Calculated properties

1. a-Sc0.5Si0.5O1.07N0.46/AlGaAs2 insulator-semiconductor interface: dielectric-dependent PBE0 (remark: a learned potential made the glass; this method failed its lab check) calculated insulator gap 5.622 eV
2. a-Sm0.6Al0.4O1.5/4H-SiC insulator-semiconductor interface: dielectric-dependent PBE0 (remark: a learned potential made the glass; 4f levels left out) calculated insulator gap 6.022 eV
3. amorphous P0.6Ga0.4O2.1 on 4H-SiC: dielectric-dependent PBE0 (remark: a learned potential made the glass) calculated insulator gap 8.310 eV
4. a-Ti0.8Nb0.2O2.1/GaN insulator-semiconductor interface: dielectric-dependent PBE0 (remark: a learned potential made the glass) calculated insulator gap 4.672 eV
5. a-Ti0.7Hf0.3O2/Si insulator-semiconductor interface: dielectric-dependent PBE0 (remark: a learned potential made the glass; this method failed its lab check) calculated insulator gap 4.917 eV
6. a-HfTiO4/Si insulator-semiconductor interface: dielectric-dependent PBE0 (remark: a learned potential made the glass; this method failed its lab check) calculated insulator gap 5.130 eV
7. a-Mg0.7Sc0.3O1.15/1L-WSe2 insulator-semiconductor interface: dielectric-dependent PBE0 (remark: a learned potential made the glass; this method failed its lab check) calculated insulator gap 5.808 eV
8. amorphous Zr1O1.45N0.36 on monolayer WSe2: dielectric-dependent PBE0 (remark: a learned potential made the glass; this method failed its lab check) calculated insulator gap 4.139 eV
9. a-Al0.6Ga0.4O0.91N0.39/GaN insulator-semiconductor interface: dielectric-dependent PBE0 (remark: a learned potential made the glass) calculated insulator gap 4.357 eV
10. a-Al0.6Zr0.4O1.46N0.16/InAs insulator-semiconductor interface: dielectric-dependent PBE0 (remark: a learned potential made the glass; this method failed its lab check) calculated insulator gap 5.757 eV
11. amorphous Zr0.8La0.2O1.9 on 4H-SiC: dielectric-dependent PBE0 (remark: a learned potential made the glass) calculated insulator gap 5.707 eV
12. a-Al0.5In0.5O1.29N0.14/GaN insulator-semiconductor interface: dielectric-dependent PBE0 (remark: a learned potential made the glass) calculated insulator gap 3.414 eV
13. a-Zr0.6Si0.4O1.71N0.19/GaN insulator-semiconductor interface: dielectric-dependent PBE0 (remark: a learned potential made the glass) calculated insulator gap 6.046 eV
14. a-Pr0.6Ti0.4O1.03N0.44/GaN insulator-semiconductor interface: dielectric-dependent PBE0 (remark: a learned potential made the glass; 4f levels left out) calculated insulator gap 3.885 eV
15. a-Al0.6La0.4O1.5/GaN insulator-semiconductor interface: dielectric-dependent PBE0 (remark: a learned potential made the glass) calculated insulator gap 6.324 eV
16. a-ZrO2/InP insulator-semiconductor interface: dielectric-dependent PBE0 (remark: a learned potential made the glass; this method failed its lab check) calculated insulator gap 5.448 eV
17. a-Ti0.9Al0.1O1.95/GaN insulator-semiconductor interface: dielectric-dependent PBE0 (remark: a learned potential made the glass) calculated insulator gap 4.751 eV
18. a-Y0.6Er0.4O1.5/SiGe insulator-semiconductor interface: dielectric-dependent PBE0 (remark: a learned potential made the glass; this method failed its lab check; 4f levels left out) calculated insulator gap 5.606 eV
19. a-B0.5Si0.5O0.39N0.91/GaN insulator-semiconductor interface: dielectric-dependent PBE0 (remark: a learned potential made the glass) calculated insulator gap 6.220 eV
20. amorphous Lu0.6Hf0.4O1.7 on GaN: dielectric-dependent PBE0 (remark: a learned potential made the glass) calculated insulator gap 6.005 eV
21. a-NdScO3/4H-SiC insulator-semiconductor interface: dielectric-dependent PBE0 (remark: a learned potential made the glass; 4f levels left out) calculated insulator gap 5.361 eV
22. amorphous Y0.9Zn0.1O1.45 on GaN: dielectric-dependent PBE0 (remark: a learned potential made the glass) calculated insulator gap 5.418 eV
23. a-Al0.9B0.1O1.29N0.14/GaN insulator-semiconductor interface: dielectric-dependent PBE0 (remark: a learned potential made the glass) calculated insulator gap 6.759 eV
24. a-Mg0.6La0.4O1.2/1L-MoSe2 insulator-semiconductor interface: dielectric-dependent PBE0 (remark: a learned potential made the glass; this method failed its lab check) calculated insulator gap 5.393 eV